First-principles data

Task: estimate the r2SCAN+rVV10 result for the (010) surface of marcasite-type FeSe2 in Pnnm (8.7 Å film) (remark: doubtful).
Answer: ionization energy 5.13 eV

Task: estimate the DFT (LDA) result for a neutral Hf vacancy in HfMoCN in P3m1 (36-atom cell).
Answer: mean outward shift of the defect site's first shell of neighbours 0.082 Å and largest shift of a host atom 0.100 Å

Q: What does DFT-PBE give for the (0 1 0) face of Pb5S3Se2 in Immm, #71 (6.1 Å thick film)?
A: The surface energy is 0.10 J/m².

Task: estimate the DFT-PBEsol result for a zinc dopant on a silicon site in B20 MnSi in P213, #198 (with 6.25% zinc).
Answer: lattice constant a 4.486 Å, mean distance from the doped site to its 13 nearest neighbours 2.593 Å and change in volume per atom 0.960 %

Task: estimate the LAK result for an oxygen dopant on a nitrogen site in AlMo3C2N2 in P-3m1, #164 (with 12.5% oxygen).
Answer: density of states within about 0.4 eV of the Fermi level 0.232 states/eV per atom

Q: What does DFT-PBEsol give for the (1 0 0) face of CoPtGeSi in Pmn21, #31 (5.2 Å thick film)?
A: The density of states within about 0.2 eV of the Fermi level is 0.564 states/eV per atom.

Q: What does DFT (r2SCAN) give for a neutral sodium vacancy (6-fold site) in Na2SO4 in Cmcm, #63 (28-atom simulation cell, with respect to the elemental phases) (remark: doubtful: it includes the strain energy of another functional's geometry)?
A: The formation energy is 5.41 eV.

Task: estimate the DFT-PBE result for the (1 1 0) face of chalcopyrite MgSnP2 (8.4 Å thick film).
Answer: calculated band gap 1.13 eV

Task: estimate the DFT (r2SCAN) result for a neutral Ru vacancy (site 2 of 2) in ZrRu2 in P63/mmc (36-atom cell).
Answer: density of states within about 0.4 eV of the Fermi level 0.942 states/eV per atom

Q: What does r2SCAN+D3(BJ) give for W3MoSe5STe2 in Pm, #6?
A: The hole mass (harmonic mean over directions) is 0.982 m_e and the energy of mixing from W3MoS6Te2 and W3MoSe6Te2 in the Pm structure is 6.049 meV/atom.

Task: estimate the DFT-PBEsol result for a (100) film of ThAgPO (about 8 Å thick (on the ordered crystal's own axes), with Zr for the outermost Th).
Answer: ionization energy 3.92 eV

Task: estimate the SevenNet-l3i5 (machine-learned potential) result for CsNaAu2 in P4/mmm.
Answer: volume 31.3 Å³ per atom

Task: estimate the DFT-PBEsol result for TiZrSn2S8 in C2/m, #12.
Answer: energy of mixing from TiSn3S8 and TiZr3S8 in the R-3m structure 31.57 meV/atom

Task: estimate the DFT-PBEsol result for a neutral aluminum antisite on the titanium site in TiV3Al2C2 in P3m1, #156 (simulation box of 32 atoms).
Answer: density of states within about 0.4 eV of the Fermi level 0.489 states/eV per atom

Q: What does HSE06@PBE give for the (11-20) surface of InAlN2 in P3m1 (9.9 Å film)?
A: The calculated smallest direct gap is 2.067 eV.
Experiment gives Al0.5In0.5N (alloy, wurtzite, P63mc) an optical gap of 2.56 eV (film, sputtered on sapphire, degenerate n-type 10^20-10^21 cm-3, Burstein-Moss shifted).

Q: What does DFT-PBEsol give for the (0 1 0) face of Ti4CN3 in C2/m, #12 (4.5 Å thick film) (remark: doubtful)?
A: The density of states within about 0.2 eV of the Fermi level is 0.395 states/eV per atom.

Task: estimate the DFT-PBE result for a (100) slab of TaMoGe2Si2 (≈8-Å-thick layer with the outermost Ge substituted by Ti, indices in the ordered crystal's lattice basis).
Answer: work function 3.43 eV

Q: What does DFT-PBEsol give for a tin dopant on an indium site (site 2 of 5) in In5PAs4 in Cm, #8 (sublattice concentration 1/15) (remark: doubtful)?
A: The substitution energy is 0.63 eV.

Task: estimate the DFT-PBEsol result for K3P in P63/mmc (remark: doubtful: it includes the strain energy of another functional's geometry).
Answer: formation energy -0.22 eV per atom

Task: estimate the MACE-MPA-0 (machine-learned potential) result for Pd6Ge2Si in P-62m, #189.
Answer: lowest optical phonon at the zone centre (negative if imaginary) 61.04 cm⁻¹

Q: What does HSE06@PBE give for the (11-20) surface of Ga2AlP2As in P3m1 (7.9 Å film)?
A: The ionization energy is 5.78 eV.

Q: What does DFT-PBE give for a silicon dopant on a gallium site in GaP in P3m1, #156 (+0.75% (0001) epitaxial strain, dopant fraction 1/18) (remark: doubtful: the moment doesn't fit the electron count, so bands are partly filled on this k-mesh)?
A: The net spin moment of the cell is 0.710 μB and the largest spin moment on one atom is 0.029 μB.

Q: What does DFT (r2SCAN) give for a neutral B vacancy in BNbO4 in I41/amd (36-atom cell) (remark: doubtful: the moment doesn't fit the electron count, so bands are partly filled on this k-mesh)?
A: The net spin moment of the cell is 2.882 μB and the largest spin moment on one atom is 0.524 μB.

Task: estimate the PBE+D3(BJ) result for a 2D sheet of β-ZrNCl (1L nanosheet).
Answer: cleavage energy 0.28 J/m²

Task: estimate the DFT-PBEsol result for HfZrO4 in Pc.
Answer: volume 11.1 Å³ per atom

Q: What does DFT-PBEsol give for the (0 1 0) face of HfRuTiN3 in Imm2, #44 (4.1 Å thick film)?
A: The work function is 3.74 eV.

Task: estimate the AM05 result for a neutral silicon vacancy (site 1 of 2) in kyanite (Al2SiO5) (simulation box of 32 atoms).
Answer: net spin moment of the cell 4 μB and largest spin moment on one atom 0.740 μB

Task: estimate the DFT-PBEsol result for the (10-10) face of Ti2NbN3 in P-3m1, #164 (7.8 Å thick film).
Answer: surface energy 2.85 J/m²

Q: What does DFT-PBEsol give for Hg3Sn in C2/m?
A: The formation energy is 0.00 eV per atom.

Task: estimate the DFT-PBEsol result for Cd2HgSSe2 in Imm2, #44 (remark: without LO-TO splitting).
Answer: highest zone-center phonon 253 cm⁻¹

Task: estimate the revPBE+D3 result for the (010) surface of CaCdS2O8 in Amm2 (10.4 Å film).
Answer: ionization energy 7.18 eV

Task: estimate the DFT-PBEsol result for the (1 0 0) face of CaPd2As2 in I4/mmm, #139 (4.3 Å thick film).
Answer: surface energy 0.84 J/m²